We ran r2SCAN on ordered Sr0.5Ca0.5Zn (space group Pmc2_1, No. 26) and found that its average QTAIM atomic volume of Sr is 23.4 Å3, its average QTAIM atomic volume of Ca is 18.4 Å3 and its average QTAIM atomic volume of Zn is 37.1 Å3.
We ran r2SCAN on Au3Ge (space group Pmm2, No. 25) and found that its average QTAIM atomic volume of Au is 18.5 Å3 and its average QTAIM atomic volume of Ge is 15.6 Å3.
When NpRbS2 (space group R-3m, No. 166) is calculated with r2SCAN+rVV10, the average QTAIM atomic volume of Rb is 27.8 Å3, the average QTAIM atomic volume of Np is 21.4 Å3 and the average QTAIM atomic volume of S is 32.7 Å3.
When NpMnBa3S6 (space group R-3c, No. 167) is calculated with r2SCAN+rVV10, the average QTAIM atomic volume of Ba is 26.0 Å3, the average QTAIM atomic volume of Mn is 11.3 Å3, the average QTAIM atomic volume of Np is 20.5 Å3 and the average QTAIM atomic volume of S is 29.1 Å3.
When K2Ba3I8 (space group C2/m) is calculated with r2SCAN+rVV10, the average QTAIM atomic volume of K is 23.9 Å3, the average QTAIM atomic volume of Ba is 29.5 Å3 and the average QTAIM atomic volume of I is 60.6 Å3.
When As8Te3 (space group R-3m, No. 166) is calculated with r2SCAN+rVV10, the average QTAIM atomic volume of As is 22.2 Å3 and the average QTAIM atomic volume of Te is 30.4 Å3.
We ran r2SCAN on Ga2CaBa2 (space group R-3m, No. 166) and found that its average QTAIM atomic volume of Ba is 32.0 Å3, its average QTAIM atomic volume of Ca is 22.3 Å3 and its average QTAIM atomic volume of Ga is 42.3 Å3.
We ran r2SCAN on In3Pd4MgBa2 (space group P-4m2, No. 115) and found that its average QTAIM atomic volume of Ba is 27.2 Å3, its average QTAIM atomic volume of Mg is 8.8 Å3, its average QTAIM atomic volume of Pd is 28.1 Å3 and its average QTAIM atomic volume of In is 23.3 Å3.
We ran r2SCAN on AgPt3Sr2Ge4 (space group P-4m2, No. 115) and found that its average QTAIM atomic volume of Sr is 17.9 Å3, its average QTAIM atomic volume of Pt is 24.9 Å3, its average QTAIM atomic volume of Ag is 19.8 Å3 and its average QTAIM atomic volume of Ge is 17.6 Å3.
When InHfPd2 (space group P4/mmm, No. 123) is calculated with r2SCAN, the average QTAIM atomic volume of Pd is 20.2 Å3, the average QTAIM atomic volume of Hf is 13.0 Å3 and the average QTAIM atomic volume of In is 18.9 Å3.
When Au4Cu5 (space group P-1, No. 2) is calculated with r2SCAN, the average QTAIM atomic volume of Cu is 11.5 Å3 and the average QTAIM atomic volume of Au is 17.9 Å3.
When Cu8ZrSc3 (space group P3m1, No. 156) is calculated with r2SCAN, the average QTAIM atomic volume of Sc is 11.5 Å3, the average QTAIM atomic volume of Zr is 15.6 Å3 and the average QTAIM atomic volume of Cu is 15.9 Å3.
When SnRhNiY (space group F-43m, No. 216) is calculated with r2SCAN, the average QTAIM atomic volume of Y is 13.6 Å3, the average QTAIM atomic volume of Ni is 15.6 Å3, the average QTAIM atomic volume of Rh is 20.7 Å3 and the average QTAIM atomic volume of Sn is 20.1 Å3.
When Ni9Zr2Y (space group P4/mmm, No. 123) is calculated with r2SCAN, the average QTAIM atomic volume of Y is 12.7 Å3, the average QTAIM atomic volume of Zr is 12.1 Å3 and the average QTAIM atomic volume of Ni is 13.5 Å3.
When InPtMg2 (space group P6_3/mmc, No. 194) is calculated with r2SCAN, the average QTAIM atomic volume of Mg is 6.9 Å3, the average QTAIM atomic volume of Pt is 39.9 Å3 and the average QTAIM atomic volume of In is 24.7 Å3.
When AlZn2Hf (space group P4/mmm, No. 123) is calculated with r2SCAN, the average QTAIM atomic volume of Hf is 15.5 Å3, the average QTAIM atomic volume of Zn is 16.9 Å3 and the average QTAIM atomic volume of Al is 15.3 Å3.